With LDA on r2SCAN+rVV10 geometries, we obtain for a free-standing (011) film of 8 cation layers cut from polar orthorhombic (Pca21) ZrO2 (polar axis c, with 1 × (O replaced by N on the positive face and O replaced by F on the negative face) per 38 Å² cell) (remark: not checked against measurements) a vacuum level (VL) offset of the +P face with respect to the −P face of -0.21 eV.
Calculations on a freestanding (001)-oriented Hf0.5Zr0.5O2 thin film 6 cation layers thick, cut from the ferroelectric orthorhombic Pca2_1 phase (polar axis c, Hf and Zr in alternate planes, with 1 H2O taken up on each face per 26 Å² cell, faces named by its polarization as cut) with r2SCAN+rVV10 (remark: not checked against measurements; the film left that phase as it relaxed, and what it became depends on the search; sensitive to the arrangement of H) yield a vacuum level (VL) offset of the +P face with respect to the −P face of -0.41 eV.